Calculated properties

We ran r2SCAN+rVV10 on TiO2 (structure type: anatase) ((001) epitaxial film at a biaxial misfit strain of -2%, I41/amd phase) (remark: not checked against measurements) and found that its strain energy E_strain relative to the zero-stress cell is 25.5 meV per formula unit and its average in-plane stress (tensile positive) is -5.9 GPa.